| formula | space group | case | theory | result |
|---|---|---|---|---|
| Ba₂ZnF₆ | #139 | - | DFT-r2SCAN | magnetization M 0.0 μB/atom |
| NaMgSbO₄ | #2 | - | DFT-r2SCAN | volumetric mass density 4.23 g/cm3; energy above the lowest-energy combination of other phases 46 meV/atom; cohesive energy (E_coh) 4.47 eV atom⁻¹ |
| Pb₈O₅(AsO₄)₂ | #12 | - | DFT-HSE06 | theoretical minimum direct energy gap 3.35 eV |
| KTaN2 | P4/nmm | - | r2SCAN+rVV10 | formation energy from the elements -1.0 eV atom⁻¹ |
| Li₂Ti₄Os₂Rh₃ | #139 | - | r2SCAN+rVV10 | formation energy from the elements -0.7 eV atom⁻¹ |
| ThTe | #221 | (110) face | r2SCAN+rVV10 | workfunction 2.6 eV |
| K2NaAlP2 | Ibam | site: K | r2SCAN+U ΔSCF estimate, scaled to measurement | estimated E_abs (Eu²⁺, lowest 4f→5d) 2.58 eV |
| LiZnVO₄ | #146 | gap: HSE06, wavelength: 589, thickness: 500 | r2SCAN with independent particles and HSE06's gap | spread in the absorption edge across light polarizations 0.01 eV; α at λ = 589 nm 0.00 per μm; high-frequency dielectric constant ε∞ in the independent-particle approximation 3.57; reciprocal dispersive power 26.4 |